Calculated properties

- Sn₂CdS₃ (Imm2), nanosheet, 2-layer stack: rVV10 mean distance to the nearest neighbour 2.658 Å, height between the outermost atoms 13.90 Å, mean spacing of the layers 8.435 Å
- Zr4NiGe (I422), (100) surface, 13.0 Å film: DFT (r2SCAN) mean distance to the nearest neighbour 2.714 Å, distance between the film's outermost nuclei 11.52 Å, shortest distance between two atoms 2.613 Å
- SrPd2Sb2, (100) film, about 14 Å thick, with Pt for the outermost Pd: DFT (PBEsol) mean distance to the nearest neighbour 2.749 Å, height between the outermost atoms 12.08 Å, distance from a replaced site to the nearest atom of the rest of the film 2.588 Å
- NbCaO₃ (Pnma), (100) facet, 8.5 Å thick layer: DFT (r2SCAN) mean distance to the nearest neighbour 2.039 Å, distance between the film's outermost nuclei 7.471 Å, shortest distance between two atoms 1.849 Å
- BaLi₂GeO₄ (I4̄2m), (100) facet, 13.4 Å thick layer: hybrid DFT (HSE06) mean distance to the nearest neighbour 1.925 Å, distance between the film's outermost nuclei 12.48 Å, shortest distance between two atoms 1.742 Å
- InPtSr (P2₁3), (001) facet, 3.5 Å thick layer: DFT (r2SCAN) mean distance to the nearest neighbour 2.711 Å, distance between the film's outermost nuclei 2.329 Å, shortest distance between two atoms 2.613 Å
- InPd₃ (Pm3̄m), (311) facet, 4.8 Å thick layer: DFT (r2SCAN) mean distance to the nearest neighbour 2.680 Å, distance between the film's outermost nuclei 3.364 Å, shortest distance between two atoms 2.661 Å
- Ni₃Rh (I4/mmm), (100) facet, 7.1 Å thick layer: DFT (PBEsol) mean distance to the nearest neighbour 2.453 Å, distance between the film's outermost nuclei 5.332 Å, shortest distance between two atoms 2.442 Å
- SnPb₅S₆ (C2/m), (010) facet, 18.7 Å thick layer: DFT (r2SCAN) mean distance to the nearest neighbour 2.822 Å, distance between the film's outermost nuclei 16.78 Å, shortest distance between two atoms 2.641 Å
- BSi₂As (I4̄2d), (110) facet, 3.6 Å thick layer: DFT (r2SCAN) mean distance to the nearest neighbour 1.991 Å, distance between the film's outermost nuclei 2.466 Å, shortest distance between two atoms 1.873 Å
- TaNb4Mo5 (P4/mmm), (110) surface, 4.5 Å film: DFT (r2SCAN) mean distance to the nearest neighbour 2.639 Å, distance between the film's outermost nuclei 2.132 Å, shortest distance between two atoms 2.635 Å
- PtNiO2, (11-20) film, about 7 Å thick (on the ordered crystal's own axes), with Hg for the outermost Ni: DFT (PBEsol) mean distance to the nearest neighbour 1.941 Å, height between the outermost atoms 6.760 Å, distance from a replaced site to the nearest atom of the rest of the film 2.143 Å
- Cu₂Ce₂Mg (P4/mbm), (100) facet, 3.9 Å thick layer: DFT (PBEsol) mean distance to the nearest neighbour 2.721 Å, shortest distance between two atoms 2.698 Å
- hcp Ba (P63/mmc), (0001) surface, 14.2 Å film: DFT (r2SCAN) mean distance to the nearest neighbour 4.472 Å, distance between the film's outermost nuclei 10.99 Å, shortest distance between two atoms 4.472 Å
- Ba2PdGa2 (C2/m), (001) surface, 10.6 Å film: DFT (PBEsol) mean distance to the nearest neighbour 2.846 Å, distance between the film's outermost nuclei 8.357 Å, shortest distance between two atoms 2.515 Å
- MnCuSrTe₃ (P2₁/m), (010) facet, 6.2 Å thick layer: DFT (r2SCAN) mean distance to the nearest neighbour 2.723 Å, distance between the film's outermost nuclei 5.110 Å, shortest distance between two atoms 2.527 Å
- AgCu2PSe4 (I-42m), (100) surface, 8.6 Å film: DFT (r2SCAN) mean distance to the nearest neighbour 2.295 Å, distance between the film's outermost nuclei 8.572 Å, shortest distance between two atoms 2.173 Å
- Cu₃Au₂ (I4/mmm), (110) facet, 8.6 Å thick layer: DFT (r2SCAN) mean distance to the nearest neighbour 2.570 Å, distance between the film's outermost nuclei 6.644 Å, shortest distance between two atoms 2.466 Å
- Pt4Au5 (I4/mmm), (110) surface, 18.1 Å film: DFT (r2SCAN) mean distance to the nearest neighbour 2.805 Å, distance between the film's outermost nuclei 16.53 Å, shortest distance between two atoms 2.762 Å
- HfTa2SnSe8 (P2/m), sheet, 1 layer: r2SCAN+D3(BJ) mean distance to the nearest neighbour 2.593 Å, height between the outermost atoms 3.238 Å, lattice constant a 3.656 Å, lattice constant b 13.24 Å
- Cu₃Ir (R3̄m), (112̄0) facet, 3.9 Å thick layer: DFT (r2SCAN) mean distance to the nearest neighbour 2.443 Å, distance between the film's outermost nuclei 2.442 Å, shortest distance between two atoms 2.390 Å
- hexagonal cadmium(II) telluride, (101̄0) facet, 11.9 Å thick layer: DFT (r2SCAN) mean distance to the nearest neighbour 2.791 Å, distance between the film's outermost nuclei 9.904 Å, shortest distance between two atoms 2.720 Å
- Pd2CuSn4 (R-3m), (10-11) surface, 3.7 Å film: DFT (r2SCAN) mean distance to the nearest neighbour 2.648 Å, distance between the film's outermost nuclei 1.679 Å, shortest distance between two atoms 2.620 Å
- AgNi2GaF8 (Cmmm), (010) surface, 10.1 Å film: hybrid DFT (HSE06) mean distance to the nearest neighbour 1.953 Å, distance between the film's outermost nuclei 9.470 Å, shortest distance between two atoms 1.833 Å
- AlGa₂As₃ (C2), (100) facet, 18.0 Å thick layer: hybrid DFT (HSE06) mean distance to the nearest neighbour 2.448 Å, distance between the film's outermost nuclei 16.54 Å, shortest distance between two atoms 2.421 Å
- Al₂Fe₃Si (P6₃/mmc), (101̄0) facet, 4.1 Å thick layer: DFT (r2SCAN) mean distance to the nearest neighbour 2.431 Å, distance between the film's outermost nuclei 2.692 Å, shortest distance between two atoms 2.292 Å
- Ba2YNbO6 (Fm-3m), (110) surface, 11.9 Å film: DFT (r2SCAN) mean distance to the nearest neighbour 2.156 Å, distance between the film's outermost nuclei 11.35 Å, shortest distance between two atoms 1.833 Å
- TaZn3 (P63/mmc), (0001) surface, 6.7 Å film: DFT (r2SCAN) mean distance to the nearest neighbour 2.690 Å, distance between the film's outermost nuclei 4.614 Å, shortest distance between two atoms 2.671 Å
- SnPd₈Sb₂ (C2/m), (110) facet, 7.8 Å thick layer: DFT (r2SCAN) mean distance to the nearest neighbour 2.614 Å, distance between the film's outermost nuclei 7.488 Å, shortest distance between two atoms 2.580 Å
- Ga₄NP₂As (Cm), (010) facet, 7.4 Å thick layer: DFT (r2SCAN) mean distance to the nearest neighbour 2.131 Å, distance between the film's outermost nuclei 6.285 Å, shortest distance between two atoms 1.866 Å
- Al₆FeGe₂ (P6̄2m), (101̄0) facet, 17.5 Å thick layer: DFT (r2SCAN) mean distance to the nearest neighbour 2.466 Å, distance between the film's outermost nuclei 15.78 Å, shortest distance between two atoms 2.373 Å
- Zn₅Cu₄Pd, (110) slab, ~8 Å thick, outermost Zn replaced by Al: DFT (PBEsol) mean distance to the nearest neighbour 2.512 Å, height between the outermost atoms 6.720 Å, distance from a replaced site to the nearest atom of the rest of the film 2.516 Å